Calculated properties

Task: estimate the DFT (PBEsol) result for a Li atom occupying a Mg lattice site (LiMg) in α-Mg2C3 (on 1 of 16 sublattice sites) (remark: doubtful: the moment doesn't fit the electron count, so bands are partly filled on this k-mesh).
Answer: total spin magnetic moment of the cell 0.632 μ_B and highest spin moment of any atom 0.031 μ_B

Q: What does DFT (PBEsol) give for the (100) surface of CaGeO3 perovskite (space group Pnma) (10.6 Å film)?
A: The theoretical smallest valence-to-conduction band gap at the same k-point is 1.888 eV.

Q: What does BLYP give for Na substituting for Ti in TiCr2 (space group Fd-3m) (1 in 8)?
A: The substitution energy E_sub is 3.89 eV.

Q: What does HSE12 give for the (001) triclinic Mn2CuAs2O8 surface (space group P-1) (18.5 Å thick)?
A: The ionization potential (IP) is 7.37 eV.

Q: What does DFT (PBEsol) give for a Pb atom occupying a Zn lattice site (PbZn) in ZnSe (Pb doping level: 3.7%)?
A: The theoretical largest eigenvalue gap in the neighborhood of the Fermi level is 0.359 eV and the theoretical energy gap between occupied and unoccupied states is 0.359 eV.
Experimentally, undoped ZnSe (F-43m) has a band gap of 2.58 eV (298 K, direct).

Q: What does hybrid DFT (HSE06) give for the neutral O interstitial (O(i)) in cubic Ni4CuIn (space group F-43m) (supercell size: 24 atoms, reference: pure elements) (remark: not the ground state; doubtful: it includes the strain energy of another functional's geometry)?
A: The formation energy is -0.22 eV.

Task: estimate the r2SCAN+SOC result for a neutral vacant Si site (VSi) (next to 3 Co, 4 Hf, 1 Si and 1 Zr) in orthorhombic Hf2ZrCo2Si3 (space group Cmcm) (48 atoms per supercell).
Answer: density of electronic states g(E) within roughly 0.4 eV on either side of the Fermi level 0.699 states/eV per atom

Q: What does optB88-vdW give for NbW2MoSe8 (space group Cm)?
A: The density of electronic states g(E) within roughly 0.4 eV on either side of the Fermi level is 0.293 states/eV per atom.

Task: estimate the MEAM (force field) result for MnFe4Ni5 (space group P4/m).
Answer: c44 84.55 GPa, ν_VRH 0.324, polycrystalline longitudinal elastic wave velocity vl 5.717 km/s, S-wave velocity of the polycrystalline material 2.920 km/s and θD^el 431.0 K

Q: What does AM05 give for a neutral Al-on-P antisite defect (AlP) (site 2 of 2) in hexagonal Al3NP2 (space group P63mc) (supercell size: 48 atoms, reference: pure elements) (remark: doubtful: it includes the strain energy of another functional's geometry)?
A: The formation energy is 3.55 eV.

Q: What does r2SCAN+rVV10 give for the (110) cubic Mn2IrAl surface (space group F-43m) (6.2 Å thick)?
A: The magnetic moment per atom is 2.05 Bohr magnetons per atom.

Q: What does r2SCAN+D3(BJ) give for a neutral vacant O site (VO) (site 2 of 3) in orthorhombic ordered Sr0.5Ca0.5Al2O4 (space group Imm2) (supercell size: 42 atoms, reference: pure elements)?
A: The formation energy is 6.44 eV.

Task: estimate the PBEsol+D3(BJ) result for orthorhombic ordered Cs0.5Rb0.5SrCl3 (space group Cmmm).
Answer: K0 27 GPa

Q: What does DD-r2SCANH give for a Te atom occupying a S lattice site (TeS) (site 5 of 6) in trigonal Cd3HgZn2S6 (space group P3m1) (on 1 of 18 sublattice sites)?
A: The theoretical largest eigenvalue gap in the neighborhood of the Fermi level is 2.204 eV and the theoretical energy gap between occupied and unoccupied states is 2.204 eV.

Task: estimate the hybrid DFT (HSE06) result for a Mg atom occupying a Mn lattice site (MgMn) in rhombohedral MnPdTe (space group R3m) (on 1 of 8 sublattice sites).
Answer: total spin magnetic moment of the cell 4.991 μ_B and highest spin moment of any atom 4.536 μ_B

Q: What does TASK give for the (110) tetragonal ZrTi2Mn surface (space group P4/mmm) (8.5 Å thick)?
A: The vacuum work function is 3.69 eV.

Q: What does r2SCAN+D4+SOC give for the (11-20) surface of LiSrZnF6 (space group P312) (10.3 Å film) (remark: doubtful: it includes the strain energy of another functional's geometry)?
A: The surface energy per unit area is 0.54 J/m2.

Q: What does DFT (PBEsol) give for orthorhombic VWC2 (space group Imm2)?
A: The volume is 9.7 A^3/atom.

Q: What does GW (G0W0 from r2SCAN) give for Hf2S3Se (space group Pm)?
A: The theoretical smallest valence-to-conduction band gap at the same k-point is 1.889 eV.

Q: What does DD-r2SCANH give for a neutral Te-on-I antisite in BiTeO3I (space group P21/c) (24-atom cell) (remark: doubtful)?
A: The theoretical largest eigenvalue gap in the neighborhood of the Fermi level is 1.984 eV.

Q: What does DFT-LDA give for a neutral vacant Se site (VSe) in monoclinic Y6Ge3Se2Te (space group C2/m) (supercell size: 36 atoms, reference: pure elements) (remark: doubtful: it includes the strain energy of another functional's geometry)?
A: The formation energy is 4.75 eV.

Q: What does hybrid DFT (HSE06) give for a Ti atom occupying a vanadium lattice site (Ti(V)) in tetragonal VNi2Si3 (space group P-4m2) (on 1 of 4 sublattice sites)?
A: The density of electronic states g(E) within roughly 0.4 eV on either side of the Fermi level is 0.374 states/eV per atom.

Q: What does DFT (r2SCAN) give for triclinic CdBiAsO5 (space group P-1) (remark: doubtful)?
A: The hole effective mass mh* harmonically averaged over directions is 2.580 m_0.

Q: What does hybrid DFT (HSE06) give for a Gd atom occupying a Ti lattice site (GdTi) in anatase TiO2 (space group I41/amd) (on 1 of 10 sublattice sites)?
A: The substitution energy E_sub is 3.44 eV.